* orthorhombic Ba₂InSbSe₅(010) slab (Cmc2₁, orthorhombic): r2SCAN+rVV10 (remark: about 0.6 eV less on a face of like energy) CBM depth below vacuum (semi-local functional) 4.48 eV, depth of the valence band maximum below the vacuum level in semilocal DFT 5.60 eV
* monoclinic CsAsSe₃ (P2₁, monoclinic): r²SCAN formation energy -0.62 eV/atom
* CaAg2Te2 (P-3m1): HSE06 computed E_gap 1.83 eV
* cubic Ca₃Al₃GeTaO₁₂ (Ia-3, cubic): HSE06 net magnetic moment μ 0.00 Bohr magnetons per atom
* rhombohedral tin sesquioxide(0001) slab (R-3, rhombohedral): band alignment in G0W0 (on r2SCAN's bands) G₀W₀ ionization energy (IE) of the lowest-energy facet 6.47 eV, G0W0 electron affinity 2.45 eV
* cubic Y₁₅PdAu₁₆ (Fm-3m, cubic): r²SCAN compression modulus 93 GPa
* monoclinic CuAlP₂S₆ (P2₁/c, monoclinic): r2SCAN+D4 formation energy -0.55 eV/atom
* cubic OsIrAl₂(331) slab (Fm-3m, cubic): r²SCAN E_surf 2.87 J/m2
* monoclinic CdZn₂Se₃ (Cc, monoclinic): a search for surface states (r2SCAN+rVV10) (remark: may differ on a face or cut of like energy) computed extent of unoccupied surface states into the band gap 0.00 eV, computed in-gap extent of occupied surface states above the bulk VBM 0.03 eV, computed energy range of the band gap covered by surface states 0.03 eV
* tetragonal KTlGeTe₅ (I4/mcm, tetragonal): the study of doping limits (r2SCAN+rVV10, against HSE06's band edges) lowest Fermi level attainable by p-type doping, referenced to the VBM -0.38 eV, depth of the n-type pinning level below the bottom of the conduction band -0.10 eV, lower of the two doping limits, each measured into the gap from its band edge -0.38 eV
* Mn2GeO4 (Pnma), (100) surface: r2SCAN+U anion-site hydrogen adsorption energy ΔE_ads 0.85 eV
* orthorhombic ScSbS₃(010) slab (Pnma, orthorhombic), atoms: as cut: band alignment in G0W0 (on r2SCAN's bands) IP (G0W0) 5.94 eV, G0W0 electron affinity 3.62 eV